{"formula": "antipolar orthorhombic (Pbca) ZrO2 with Nd on 6.25% of the cation sites and compensating vacancies on 1.56% of the O sites", "case": "clamped to the polar phase's (111) plane at +2% biaxial strain, in its own lowest orientation, one quasi-random Zr30Nd2O63 cell", "xc": "r2SCAN+rVV10", "effective coordination number of Nd": 6.7, "mean bond length of Nd [Å]": 2.376, "effective coordination number of Zr": 6.6, "mean bond length of Zr [Å]": 2.158, "effective coordination number of O": 3.4, "mean bond length of O [Å]": 2.163}